Simulation summary

compound; space group; system; method; remark; result
Si(001)–SiO₂ interface model 2; -; "O atom (bonded to 2 Si at 1.59 to 1.84 Å with an angle of 90°; 0.0 Å from the defect's centre; 2.6 Å into the amorphous SiO2 from the interface) at an O dangling bond (backed by one Si) (charge -1; 2.6 Å into the amorphous SiO2 from the interface) in a stack"; HSE06; one small model of the interface; intrinsic-atomic-orbital (IAO) charge of O (ground state) -0.98 e
free-standing Hf₀.₅Zr₀.₅O₂ slab (parent phase: polar orthorhombic Pca21, orientation: (001), cation layers: 6); -; polar axis ∥ c, alternating Hf/Zr planes, 1 × (O → 2 Cl) per face per 26 Å², +/− faces from as-cut P; PBEsol on r²SCAN+rVV10 geometries; "not checked against measurements; the film left that phase as it relaxed, and what it became depends on the search; rough, as the bare film leaves this phase"; energy change from the bare film (per O replaced by 2 Cl, taking up HCl and giving off H2O, negative if favorable) -0.963 eV
HF-induced splitting of SiH(GeH₃)(OH)-GeH₃ (SiGe model cluster) at its Si–Ge bond under aqueous conditions; -; with 3 extra explicit water molecules and 1 M etchant, via an associative route; B3LYP-D4/C-PCM; "this method missed its lab check; ωB97M-V's barriers for Ge and SiGe are far above those from measured etch rates"; Gibbs energy rise at 25 °C (between the two points that set ωB97M-V's barrier) 81.2 kJ/mol
low-cristobalite SiO₂ (101) facet terminated by single silanols at 4.9/nm²; -; "C atom (in C9H17HfN2; bonded to 3 H and N; one of 4 alike) of the adsorbed product of the step O-H* + HfCp(NMe2)3 → O-Hf(C5H5)(NMe2)2* + HNMe2, surface coverage 0.61 nm⁻²"; r²SCAN ΔSCF on r²SCAN+rVV10 geometries; "not checked against measurements; the product may have lower forms"; "core-level C 1s binding-energy shift (relative to C bonded to 3 H and N in gaseous HfCp(NMe2)3) 0.36 eV; initial-state part of the C 1s shift (relative to C bonded to 3 H and N in gaseous HfCp(NMe2)3) 0.75 eV; final-state (screening) part of the C 1s shift (relative to C bonded to 3 H and N in gaseous HfCp(NMe2)3) -0.39 eV"
aqueous-phase reaction between Si(OH)₂(OSiH₃)(CH₂NH₂) and H₂O forming Si(OH)₃(CH₂NH₂) and SiH₃(OH); -; undissociated species, c = 1 mol/L, pure H2O as implicit solvent only; ωB97M-V/SMD//B3LYP-D4; checked against only a few measurements; "Gibbs energy of reaction at 25 °C -12.9 kJ/mol; electronic energy of reaction 13.2 kJ/mol"
Ru(0001)-(2×2) with 0.25 ML of O in hcp sites; -; "C atom (bonded to H, C and N; C-C 1.36 Å, C-N 1.37 Å) of intact adsorbed imidazole, surface coverage 0.99 nm⁻²"; RPBE ΔSCF on r²SCAN+rVV10 geometries; "not checked against measurements; the hole is probably overscreened in this small cell"; core-level C 1s binding-energy shift (relative to C bonded to H, C and N in gaseous imidazole, 1.37 and 1.37 Å from its heavy neighbours, after adding the adsorbate-free surface's work function) -0.36 eV
a-InGaZnO₄; -; "O atom (bonded to 1 Ga and 2 Zn; 2.90 Å from the defect) at an O vacancy holding one H (charge -1; as H on metal; the missing O was bonded to 2 Ga and 1 Zn; nearest metals Zn at 1.6 Å, Ga at 1.8 Å, Ga at 1.9 Å, Zn at 3.2 Å and In at 3.3 Å)"; r2SCAN; "not checked against measurements; a learned potential made the glass; it may ionize in a larger cell; metals trap two of the electrons, and in HSE06 such forms are almost never as stable as charge +1; without the cell's charged background, about 0.2 eV higher per unit of positive charge; with the core hole its sign may differ"; "initial-state O 1s binding-energy shift (relative to its element's mean in the defect-free film) -0.46 eV; initial-state O 1s binding-energy shift (relative to the same atom without the defect) 0.03 eV"
B2 RuTi; -; r2SCAN lattice parameters and atomic positions; r²SCAN + Boltzmann transport with a constant mean free path; "this method missed its lab check; the bands' parts of the mean Hall coefficient nearly cancel, so unequal scattering could change even its sign"; ordinary weak-field Hall coefficient at 295 K (negative if electron-like) 2.21 ×10⁻¹⁰ m³/C
gas-phase dissociation PH2(OSiMe3)⁻ → PH2⁻ + OSiMe3; -; -; ωB97M-V//ωB97X-D3(BJ); "not checked against measurements; the ion is at best metastable"; dissociation energy at 0 K 2.19 eV
LaAuIn; P-62m; r2SCAN structure; HSE06 + Boltzmann transport with a constant mean free path; "the same calculation in r2SCAN missed its lab check; so anisotropic that a polycrystal's value can lie far from the mean"; "ordinary weak-field Hall coefficient at 295 K (negative if electron-like) (field along a) 4.08 ×10⁻¹⁰ m³/C; ordinary weak-field Hall coefficient at 295 K (negative if electron-like) (field along c) 14.8 ×10⁻¹⁰ m³/C; ordinary weak-field Hall coefficient at 295 K (negative if electron-like) (averaged over directions) 7.63 ×10⁻¹⁰ m³/C"
two-atom system of uncharged He and Mn in free space; -; lowest state found, referenced to the free atoms; scalar-relativistic ωB97M-V; not checked against measurements; "interaction energy (0.25 Å apart) 750.3 eV; interaction energy (0.3 Å apart) 494.2 eV; interaction energy (0.35 Å apart) 335.6 eV; interaction energy (0.4 Å apart) 234.8 eV; interaction energy (0.45 Å apart) 169.1 eV; interaction energy (0.5 Å apart) 125.1 eV"
one K atom on free-standing monolayer h-BN with a divacancy; -; where it lands, in a periodic sheet of 70 atoms; r²SCAN+rVV10; -; "highest filled level relative to the vacuum (on the atom's side) -4.60 eV; lowest empty level relative to the vacuum (on the atom's side) -2.80 eV"
loss of one Cl atom from adsorbed SiClI₃ to the surface, forming SiI₃* and Cl*, on Si-terminated Mo₃Si(110); -; -; r²SCAN+rVV10//rev-vdW-DF2; not checked against measurements; reaction energy (each species adsorbed separately) -0.20 eV
free-standing α-Ga₂O₃(011̄2) slab (corundum, R3̄c) with 4 cation layers; -; clean slab, indexed to a 5.0 × 5.0 × 13.4 Å bulk cell; PBEsol on r²SCAN+rVV10 geometries; not checked against measurements; "surface energy (mean of both faces) 1.4 J/m2; energy relative to the bulk β (C2/m) phase 588.2 meV per cation; energy of the crystal that it was cut from relative to the bulk β (C2/m) phase 24.7 meV per cation; magnitude of the difference between its faces' vacuum levels 0.00 eV"
gaseous Co(CO)2(NO)(NCMe); -; name: (acetonitrile)dicarbonyl(nitrosyl)cobalt; ωB97M-V//ωB97X-D3(BJ); spin-contaminated; "Co 3d share of the orbital emptied by vertical ionization 77 %; C 2s share of the orbital emptied by vertical ionization 8 %; C 2p share of the orbital emptied by vertical ionization 6 %; O 2p share of the orbital emptied by vertical ionization 4 %; root-mean-square radius of the orbital emptied by vertical ionization 1.2 Å"
amorphous HfF4; -; reaction Hf* + 4 F* + 2 HCOOH(g) → Hf vacancy + HfF2(HCOO)2(g) + 2 HF(g) at a top Hf atom (originally bonded to 6 F), 1.39 nm² cell; r²SCAN+rVV10; "this method missed its lab check on which materials etch; one site of one small amorphous model"; overall reaction energy per atom removed 3.28 eV
Ti-substituted Pca2₁ Hf₀.₅Zr₀.₅O₂, 6.25% of cation sites; -; coherently strained (111) film, -1% biaxial, disorder represented by one Hf₁₅Zr₁₅Ti₂O₆₄ quasirandom cell, single ferroelectric domain, 1-axis long, 3-axis parallel to the fluorite-referenced polarization; r²SCAN+rVV10; not checked against measurements; "elastic constant C11 400 GPa; elastic constant C22 404 GPa; elastic constant C33 387 GPa; elastic constant C23 130 GPa; elastic constant C13 115 GPa; elastic constant C12 157 GPa"
a single Cu adatom at a close-packed step, with Sb in every second site of its edge, of Cu(100); -; -; r²SCAN+rVV10; "this method missed its lab check on barriers; the adatom is metastable, as it's lower once it enters or rearranges the surface; it may sink or react before it hops; the added element's arrangement is assumed"; "hopping barrier on the upper terrace 0.612 eV; hopping barrier along the step's foot 0.431 eV; barrier for descending the step by a hop, from its upper edge 0.923 eV; Ehrlich-Schwoebel barrier by a hop (descent saddle less terrace saddle) 0.626 eV; barrier for descending the step by exchange, from its upper edge 0.068 eV; Ehrlich-Schwoebel barrier by exchange (descent saddle less terrace saddle) -0.229 eV"
gas-phase reaction e + SiHCl₂I → SiHCl₂ + I⁺ + 2e; -; -; CCSD(T)//ωB97X-D3(BJ); not checked against measurements; thermochemical threshold energy at 0 K 13.36 eV
an O vacancy near the interface of SiO2 on 4H-SiC(1-100); -; 4.6 Å into the amorphous SiO2 from interface 2, at a site bonded to 2 Si; TASK; "one site in one model; not converged with the cell's size; the same calculation in HSE06 missed its lab check"; transition level above valence band of 4H-SiC (+2/+1) 0.92 eV
Ni(CH3C(O)CHC(CH2)O)(acac) adsorbed on Ni/Si-terminated NiSi(111); -; acac: acetylacetonate; rev-vdW-DF2; "this method missed its lab check; close to its periodic image, so may depend on the cell's size"; formation energy (against Ni(s), CH4(g), H2O(g) and H2(g)) 7.43 eV
wurtzite-phase Al₀.₆₇Sc₀.₃₃N(0001) capacitor with SrO-terminated SrNbO₃(001) top and bottom electrodes shorted together; -; 8 cation planes thick, ordered alloy with zigzag chains of the rarer cation, cubic perovskite SrNbO3 strained to fit the film, abrupt single-domain model; RPBE on r²SCAN+rVV10 geometries; "the same calculation in HSE06 missed its lab check; an electrode reconstructed; carriers spilled into the film in r2SCAN+rVV10, so barriers and fields reflect a pinned band edge, not the interface"; "electron barrier (interface that the polarization points away from) 1.21 eV; electron barrier (interface that the polarization points toward) -0.94 eV; hole barrier (interface that the polarization points away from) 0.87 eV; hole barrier (interface that the polarization points toward) 3.01 eV"
aqueous oxidation of the Ge-Ge bond of GeH2(GeH3)-GeH3 (a cluster model of germanium) by H2O2 with HCl; -; extra explicit H2O: 3, etchant: 1 M and preassociated, oxidation: single-step; ωB97M-V/SMD//B3LYP-D4; this method missed its lab check; "Gibbs energy of the reactant complex relative to the separated reactants (25 °C) 28.0 kJ/mol; Gibbs energy of the product complex relative to the separated reactants (25 °C) -335.8 kJ/mol"
water-induced Si–Ge bond scission in aqueous SiH(GeH₃)(OH)-GeH₃ (a molecular model of SiGe); -; in neat water with 3 additional explicit waters, direct route without adduct formation; ωB97M-V/SMD//B3LYP-D4; "this method missed its lab check; the change with temperature is unreliable; ωB97M-V's barriers for Ge and SiGe are far above those from measured etch rates"; "Gibbs energy barrier at 80 °C (largest rise from the reactants or any minimum reached first) 92.1 kJ/mol; log10 of the Eyring rate per bond in s⁻¹ (80 °C, in pure water) -0.8; Gibbs energy barrier at 160 °C (largest rise from the reactants or any minimum reached first) 105.7 kJ/mol; log10 of the Eyring rate per bond in s⁻¹ (160 °C, in pure water) 0.2"